Simulation summary

## a 6-atom Ta cluster on bare β-Si3N4(0001), lowest form found, unreacted with the surface
GGA-PBEsol results
remark: the same calculation in r2SCAN+rVV10 missed its lab check; an atom lies within the surface; the intact adatom is only metastable; rests on an intact structure that is metastable against reacting with the surface; a cluster reacted with the surface in this method; the surface is metastable, as it has a lower form; the flat form isn't level
binding energy per atom against isolated adatoms (positive if bound): -1.05 eV

## corundum (aluminium oxide), interstitial Cu atom (Cuᵢ), net spin 2 μB at charge +3 and 1 μB at charge +2
HSE06 results
remark: such barriers missed their lab check, and real ones can be far lower
classical capture barrier from the configuration-coordinate curves (hole capture at charge +2): 0.04 eV
Marcus capture barrier (hole capture at charge +2): 0.04 eV

## Ir(hfac)(CO)₂(ads) → Ir(hfac)(CO)(ads) + CO(ads) on Ir(111) bearing 23.0 B atoms per square nanometre, 1.61 nm² cell, hfac: hexafluoroacetylacetonate
harmonic transition-state theory on r2SCAN+rVV10//rev-vdW-DF2 results
remark: the same calculation in rev-vdW-DF2 missed its lab check on clean surfaces' barriers; the layer has a lower arrangement that the search missed; the surface itself rearranges; the layer rearranges into a higher form than its reference, and a lower one may exist; the search may have missed a lower arrangement of the layer; may be too fast, as any rise to the separated fragments isn't counted
log10 of the reaction probability per collision from the gas (300 °C): 0.0

## gas-phase reaction [ZnMe(OH)]2 → 2 ZnMe(OH)
a collision-limit estimate on CCSD(T)//PBE0-D3(BJ) results
remark: not checked against measurements
log10 of an upper bound on the high-pressure rate constant in s⁻¹ (200 °C): 1.5

## interstitial Cl in amorphous In-Zn-O with an In/Zn atomic ratio of 1/5, mean over sites
DD-PBE0 + transition-state theory with r2SCAN prefactors results
remark: a learned potential made the glass; not checked against measurements; a lower hop is often missed; one hop doesn't show how mobile it is
log10 of the lowest-barrier hop's rate per second (charge -1, Cl moves to another place, at 100 °C): -5.2
log10 of the lowest-barrier hop's rate per second (charge -1, Cl moves to another place, at 250 °C): 0.2
log10 of the lowest-barrier hop's rate per second (charge -1, Cl moves to another place, at 400 °C): 3.1

## reaction Ni(iPr-amd)2* → Ni(iPr-amd)* + iPr-amd* on Al/Ni-terminated NiAl(110) precovered with 2.4 CH3 per nm², 1.64 nm² cell, iPr-amd: N,N'-diisopropylacetamidinate
harmonic transition-state theory on optB88-vdW//rev-vdW-DF2 results
remark: the same calculation in rev-vdW-DF2 missed its lab check on clean surfaces' barriers; any barrier to entering the layer is left out; only an estimate, as no saddle converged; may be too fast, as any rise to the separated fragments isn't counted
log10 of the reaction probability per collision from the gas (300 °C, if the layer doesn't block it): 0.0

## amorphous 10:1:1 indium-gallium-zinc oxide, In atom (neighbours O at 2.09, 2.12, 2.12, 2.13, 2.25 and 2.46 Å; nearest metal In at 3.10 Å; 2.59 Å from the defect) at interstitial H (charge +1; as a hydroxyl; nearest metals In at 2.5 Å, In at 2.6 Å, In at 2.6 Å, In at 2.8 Å and In at 3.1 Å)
HSE06 on r2SCAN geometries results
remark: such values missed their lab check, which had only other elements; a learned potential made the glass; includes a lasting rearrangement of the glass
quadrupole coupling C_Q of ¹¹⁵In: 231 MHz
field-gradient asymmetry η: 0.26

## substitutional boron on the carbon site in the vicinity of the polar-face 4H-SiC/SiO₂ interface, 1.3 Å into the 4H-SiC from interface 1, the Si face, (0001), of 4H-SiC against SiO2, at a site bonded to 4 Si
HISS results
remark: one site in one model; includes a wider rearrangement of the stack; the same calculation in HSE06 missed its lab check
effective correlation energy U (charge 0): 1.58 eV

## the gas-phase ligand exchange SiH3N(CH3)2 + Ga(CH3)3 → SiH2(CH3)(N(CH3)2) + GaH(CH3)2
PW6B95-D3(BJ)//ωB97X-D3(BJ) results
remark: not checked against measurements
reaction enthalpy at 298 K: -14.0 kJ/mol

## AlSe/SnS₂ bilayer with AlSe in the GaSe structure on top, parallel, AbC BccB stacking, sites lettered from the bottom, anions in capitals, strained to a common lattice
HSE06 on r2SCAN+rVV10 geometries results
remark: not checked against measurements
valence band maximum relative to the vacuum above (at 0.33 of the way from Γ to K): -6.352 eV
share of the valence band maximum on layer 1 from the bottom: 6 %
share of the valence band maximum on layer 2 from the bottom: 94 %
conduction band minimum relative to the vacuum above (at M): -4.977 eV
share of the conduction band minimum on layer 1 from the bottom: 99 %
share of the conduction band minimum on layer 2 from the bottom: 1 %

## tantalum mononitride (P6̄2m, #189), vacancy-mediated migration of Mo, on Ta's site, paired with a vacancy of Ta
r²SCAN results
Bader charge of Mo (in the lowest state): 0.83 e
magnetic moment of Mo (in the lowest state): 0 μB
relaxation volume (in the lowest state): -5.2 Å³
shortest Mo-N distance (in the lowest state): 2.00 Å

## hydroxylated (001) face of monoclinic-phase HfO₂ bearing 7.6 bridging OH groups per square nanometer, Al atom (bonded to 3 Cl, and to O of the surface) of intact adsorbed AlCl3, coverage 0.95 per nm²
HSE06 ΔSCF on r2SCAN+rVV10 geometries results
remark: its lab check passed, but had no case like this; its calibration, in a metal, may not carry over; at best metastable, as a reacted form is lower
core-level Al 2p3/2 binding energy (from the vacuum level of the adsorbate-free surface, calibrated to one measured line): 79.93 eV

## AlN(101̄0) with each topmost Al capped by one OH and each topmost N by one H, etch step *Al + *NH + HF(g) + H2O(g) → *Al-F + *NH-H + H2O(g) (HF splitting its H-F bond over Al and NH, with H2O as the proton's relay), 0.93 nm² cell
r2SCAN+rVV10 results
remark: the surface is metastable, as it has a lower form
highest occupied level of the slab (before the step, relative to vacuum): -6.95 eV
lowest unoccupied level of the slab (before the step, relative to vacuum): -1.85 eV

## surface reaction H₂O₂(ads) → 2 OH(ads) on Rh(111) with 1.9 preadsorbed Cp ligands per nm², 1.57 nm² cell
rev-vdW-DF2 results
remark: this method missed its lab check on clean surfaces' barriers
activation barrier from the adsorbed reactant: 0.02 eV
reverse activation barrier from the separately adsorbed products: 2.77 eV

## ligand-exchange pathway from ScHCl₂ + AlH₃ to ScH₂Cl + AlH₂Cl in the gas phase
ωB97M-V//ωB97X-D3(BJ) results
remark: not checked against measurements
reaction enthalpy at 298 K: 59.7 kJ/mol
Gibbs energy of reaction at 100 °C and 1 bar: 55.4 kJ/mol
Gibbs energy of reaction at 200 °C and 1 bar: 53.9 kJ/mol
Gibbs energy of reaction at 300 °C and 1 bar: 52.3 kJ/mol
Gibbs energy of reaction at 400 °C and 1 bar: 50.7 kJ/mol

## Hf in place of one Ti atom 0.8 Å below the Si/Ti-terminated TiSi(210) surface, axes b < c < a
rev-vdW-DF2 results
height of Hf above the clean surface's top atoms: -0.77 Å
displacement of Hf from the lattice site: 0.08 Å
distance from Hf to the nearest Si: 2.61 Å
distance from Hf to the nearest Ti: 3.18 Å
Bader charge of Hf: 1.19 e
largest displacement of a host atom: 0.09 Å